Computed values

Crystal, Case, Functional, Remark, Result
amorphous Al2O3 surface with an OH density of 7.2 nm⁻², "tricarbonyl(cycloheptatriene)molybdenum adsorbed on a full inhibitor layer of acetylacetone (enol) (bound by Hacac + OH* → C5H7O2* + H2O; 3.6 per nm²), simulation cell cross-section 1.11 nm²", transition-state theory on optB88-vdW//r2SCAN+rVV10, not checked against measurements; one patch of a glass that a learned potential made; the slab has a lower form; with estimated vibrations, Arrhenius activation energy for molecular desorption (250 °C) 0.74 eV; log10 of the molecular desorption rate constant in s⁻¹ at 150 °C 9.1; log10 of the molecular desorption rate constant in s⁻¹ at 250 °C 10.8; log10 of the molecular desorption rate constant in s⁻¹ at 350 °C 12.0
OH-terminated amorphous InGaZnO4 (6.9 OH nm⁻²), "surface O atom (bonded to H and 2 Zn, and to Si of the adsorbate; 1.7 Å below the adsorbate-free surface's top heavy atom) beside intact adsorbed SiCl4, surface coverage 0.86 nm⁻²", HSE06 ΔSCF on r2SCAN+rVV10 geometries, "its lab check passed, but had no case like this; one small patch, and a learned potential made the glass; the surface is metastable, as it has a lower form; at best metastable, as a reacted form is lower", oxygen 1s ionisation energy referred to the adsorbate-free surface's vacuum level after calibration against a single measured line 537.53 eV; ΔE_B(O 1s) relative to the substrate line 3.00 eV